Simulation summary

scalar-relativistic r2SCAN gives an isolated pair of neutral Na and Y atoms (lowest electronic state found, relative to the separate atoms) (remark: not checked against measurements) an E_int at R = 1.8 Å of 4.854 eV, an E_int at R = 2 Å of 2.488 eV, an E_int at R = 2.2 Å of 1.245 eV, an E_int at R = 2.4 Å of 0.546 eV, an E_int at R = 2.6 Å of 0.153 eV and an E_int at R = 2.8 Å of -0.041 eV.
r2SCAN with half a core hole predicts that an O atom (neighbours Ga at 1.81 Å (which has 4 O), Zn at 1.93 Å (4 O), Zn at 1.98 Å (4 O)) in non-crystalline In–Ga–Zn oxide with [In]:[Ga]:[Zn] = 2:1:1 (pristine, quenched model 3, 1 eV broadening, energies calibrated against the measured ZnO peak) (remark: not checked against measurements; a learned potential made the glass) has an O K-edge XANES peak height (absolute cross section, peak 1 of 4) of 1.16 Mb, an O K-edge absorption cross section at the 2nd of 4 peaks of 0.99 Mb, a σ_peak (O K-edge XAS, peak 3 of 4) of 0.80 Mb and an oxygen K-edge X-ray absorption cross section at peak 4 of 4 of 0.43 Mb.
rev-vdW-DF2 on r2SCAN+rVV10 geometries predicts that the reaction Si-H + CH3OH → Si-OCH3 + H2 of one molecule with one Si-H bond in amorphous Si₄₄N₆₂H₂₆ (a model of SiN:H at 20 at.% H concentration) (single site chosen for low TS energy, bond length: 1.47 Å, attacked Si coordination: 1 H + 3 N, leaving H coordination: 1 Si) (remark: not checked against measurements; the glass is a bond-switching model) has an encounter complex energy relative to the infinitely separated molecule and glass of -0.93 eV.
HSE06 on r2SCAN geometries gives a Zn atom (neighbours O at 1.85, 1.87 and 1.99 Å; nearest metal Zn at 3.08 Å; 4.14 Å from the defect) at an O vacancy (charge +1; the missing O was bonded to 4 Zn; nearest metals Zn at 1.8 Å, Zn at 2.2 Å, Zn at 2.2 Å, Zn at 2.5 Å and Zn at 3.3 Å) in amorphous Ga-Zn mixed oxide with a molar Ga-to-Zn ratio of 1:2 (remark: a learned potential made the glass; it may ionize in a larger cell; this form is never the stable one in HSE06) a s-channel spin population in the atom's projector augmented-wave sphere of 0.004 electrons, a p-orbital spin population in the atom's PAW sphere of 0.002 electrons and an atomic d spin population ρ_d within the PAW radius of 0.001 electrons.
r2SCAN + Landauer transport gives the Σ19 (116)[1-10] symmetric tilt grain boundary in fcc Al (remark: this method missed its lab check; a lower structure may exist) an area-specific resistance of 0.342 fΩ m², a mean electron reflectivity of 33.3 % and a Landauer conductance per unit cross-sectional area of 0.9717 ×10¹⁵ S/m².
B3LYP-D4/C-PCM gives the second transition state in the aqueous cleavage of the Si-N bond of Si(OH)2-NH in the ring Si(OH)2NH(SiH2NH)2 (a cluster model of silicon nitride) by acid hydrolysis with H3O⁺ (3 further explicit waters, etchant at 1 mol/L, associative path; at this point: 2 H transfers) a length of the Si–N bond to the leaving group of 2.037 angstrom and a magnitude of the imaginary frequency ν‡ of 523 cm⁻¹.
ωB97X-D3(BJ) gives gaseous SO2F2 (name: sulfuryl fluoride) a q_Hirshfeld(S) of 0.61 e, a Hirshfeld (stockholder) charge of each O atom of -0.26 e and a Hirshfeld (stockholder) charge of each F atom of -0.05 e.
HSE06 gives N occupying the oxygen site in amorphous 3:1:2 In-Ga-Zn oxide (at the oxygen site with four indium nearest neighbours at 2.08, 2.16, 2.20 and 2.28 Å prior to defect formation) (remark: a learned potential made the glass; not checked against measurements, and a related check on crystals missed; a single hole may be bound too weakly; one site in one model) a trap depth E_c − E_t (+1/0) of 1.11 eV, a trap depth E_c − E_t (0/-1) of 1.12 eV, a trap level E_t − E_v (+1/0) of 1.20 eV and a trap level E_t − E_v (0/-1) of 1.20 eV.
r2SCAN gives Na migration by the vacancy mechanism in ZrN (Fm-3m) (on Zr's site, paired with a vacancy of Zr) a net Bader charge of the Na atom in the transition state of 0.81 e, a magnetic moment of Na at the transition state of 0.0 Bohr magnetons, a relaxation volume ΔV_rel at the transition state of 2.9 Å³, a minimum Na-N distance at the transition state of 2.22 angstrom and a minimum Na-Zr distance at the transition state of 2.55 angstrom.
r2SCAN+rVV10 gives Ge2H6 adsorbed on methylated amorphous SiO₂ with 2.8 × 10¹⁴ Si-CH₃/cm² and 1.4 × 10¹⁴ OH/cm² (SiOCH model) (A = 1.45 nm² per cell) (remark: one patch of a glass that a learned potential made; the slab may have a lower form) a minimum adsorbate–surface H–H distance of 2.25 angstrom and a net Bader charge on the adsorbed molecule of 0.03 e.
HSE06 on r2SCAN geometries predicts that a Ga atom (neighbours O at 1.85, 1.85, 1.87 and 1.87 Å; nearest metal Ga at 3.03 Å; 3.84 Å from the defect) at interstitial H (charge +1; as a hydroxyl; nearest metals Zn at 2.2 Å, Zn at 2.4 Å, In at 2.5 Å, Ga at 2.7 Å and Ga at 2.8 Å) in glassy InGaZnO₄ (remark: such values missed their lab check; a learned potential made the glass) has a nuclear quadrupole coupling constant C_Q of ⁷¹Ga of 15.1 MHz and a quadrupolar asymmetry of 0.78.
r2SCAN-D4//ωB97X-D3(BJ) gives an intermediate of the gas-phase ligand exchange ScCl3 + AlI3 → ScCl2I + AlClI2 (singlet, with both the old and the new bonds) (remark: not checked against measurements) an enthalpy at 298 K with respect to the infinitely separated reactants of -146.4 kJ/mol.
B3LYP-D4/C-PCM with no outer waters gives aqueous [Cr(C6H5N3)(H2O)5]³⁺ (octahedral, quartet, ligand bound by 1 ring N, protonated at ring N; ligand, in any protonation state: benzotriazole) a d(O–H) of the most positively charged hydrogen of 0.975 angstrom, a ZPE correction of 622.2 kJ/mol and a Cr coordination number of 6.
TASK on r2SCAN geometries predicts that the P42/mnm phase of SnO₂ containing 1.1×10²¹ cerium atoms per cm³ in place of 4.17% of its tin atoms (neutral dopants arranged periodically, fixed undoped r2SCAN cell, without spin-orbit interaction) (remark: not checked against measurements) has an rms electron–defect scattering matrix element of the dopant multiplied by supercell volume Ω, for q = 0.65 Å⁻¹ at 1.50 eV from the conduction band edge of 36 eV Å³.
harmonic transition-state theory on r2SCAN+rVV10//rev-vdW-DF2 predicts that Ti(C₂H₅)I₃* → TiI₃* + C₂H₅* on the Al-terminated γ-TiAl (110) surface (remark: the same calculation in rev-vdW-DF2 missed its lab check on barriers; the energy of spin polarization is rev-vdW-DF2's; the slab's lower magnetic state isn't used) has a log10 of the forward rate coefficient in s⁻¹ at 200 °C of 8.1, a log10 of the forward rate coefficient in s⁻¹ at 300 °C of 9.0, a log10 of the forward rate coefficient in s⁻¹ at 400 °C of 9.7 and a log10 of the reverse reaction rate per site in s⁻¹ at unit coverages and 300 °C of 9.4.
HSE06 on r2SCAN geometries predicts that an O atom (bonded to 4 In; 3.51 Å from the defect) at interstitial H (charge -1; as H on metal; nearest metals In at 1.8 Å, In at 2.2 Å, In at 2.8 Å, In at 3.4 Å and In at 3.5 Å) in glassy In₂O₃ (remark: such values missed their lab check; a learned potential made the glass; usually not the lowest form at this charge) has a C_Q (e²qQ/h) of ¹⁷O of 3.59 MHz.
r2SCAN + a Boltzmann size-effect model predicts that fluorite-type PtAl₂ (single-crystalline, (111) top surface, in-plane current with I ⟂ [101̄], specularity parameter p = 0 at all surfaces) (remark: not checked against measurements; its bulk resistivity comes from a calculation that missed its lab check) has an electrical resistivity as a 5 nm thin film at 295 K of 15.3 μΩ-cm, an electrical resistivity as a 10 nm thin film at 295 K of 11.0 μΩ-cm and an electrical resistivity as a 20 nm thin film at 295 K of 8.73 μΩ-cm.
optB88-vdW on rev-vdW-DF2 geometries predicts that an ordered monolayer of the phosphonic acid C12H27O3P (R-PO(OH)2 → RPO3H* + ½ H2, R = dodecyl) on pristine Ag(111) (3.97 × 10¹⁴ molecules/cm², 2 per cell) (remark: not checked against measurements) has a reaction energy per molecule relative to the uncoated surface and gas-phase molecules (negative = favorable) of -2.56 eV.
LDA gives wurtzite-type Al₀.₆₇Sc₀.₃₃N with charge-balanced vacancy concentrations of 2.08% on the cation sublattice and 2.08% on the N sublattice (fully relaxed, single Al₃₁Sc₁₆N₄₇ SQS, single domain) an e33 of 3.06 C m⁻², an e31 of -0.73 C m⁻², an e15 of -0.22 C m⁻² and a piezoelectric modulus e31,f of a laterally clamped film of -3.30 C m⁻².
r2SCAN-D4//ωB97X-D3(BJ) gives the electron-induced loss of a singly charged bromine cation from gas-phase SiFClBr₂ leaving neutral SiFClBr and 2 free electrons (remark: not checked against measurements) a thermochemical threshold E_th(0 K) of 15.70 eV.
transition-state theory on rev-vdW-DF2//r2SCAN+rVV10 gives the reaction Hf(NMe2)4 → HfC8H24N4(H)* (in which the surface's O-H bond parts, with what it took from the surface in brackets; Hf(NMe2)4 = tetrakis(dimethylamido)hafnium) at a full inhibitor layer of methanesulfonic acid (bound by MeSO3H + OH* → CH3SO3* + H2O; 4.2 per nm²) on a-HfO₂ with an OH site density of 6.7 sites/nm² (1.19 nm² periodic slab, gas held at 10 Pa) (remark: not checked against measurements; a product has no bond to the surface, and might desorb; one patch of a glass that a learned potential made; other bonds change too; the product can fall back, so it assumes a further step that takes 1 s; with estimated vibrations) a log10(r_net / s⁻¹) per site at 150 °C, competing reactions neglected of -18.2, a log10(r_net / s⁻¹) per site at 250 °C, competing reactions neglected of -17.9 and a log10(r_net / s⁻¹) per site at 350 °C, competing reactions neglected of -18.4.
BEEF-vdW on rescaled rev-vdW-DF2 geometries gives Ir in place of one Si atom 2.5 Å below the Ni/Si-terminated NiSi(111) surface (axes b < a < c, Ir relaxes off the site) (remark: the same calculation in rev-vdW-DF2 missed its lab check on pure metals; a whole plane shifted sideways, so it may depend on the slab's size) an E_sub (Ir replacing Si, solid Ir and Si as references) of 1.07 eV and a seg. energy (ref. like site at depth 4.9 Å, negative favors this site) of -0.77 eV.
PBEsol gives (La, V)-codoped t-ZrO₂ (P42/nmc) with dopants on 6.25% and 6.25% of cation sites, respectively (no applied stress, one SQS realization with cell contents Zr₂₈La₂V₂O₆₄) (remark: not checked against measurements) a smallest pseudocubic lattice constant of 5.099 angstrom, an intermediate pseudocubic lattice parameter of 5.134 angstrom and a largest of the three pseudocubic cell lengths of 5.201 angstrom.
rev-vdW-DF2 gives CH₃C* dissociation into CH₃* and C* on Mo(321) (remark: this method missed its lab check) a forward activation barrier from the adsorbed reactant of 1.11 eV.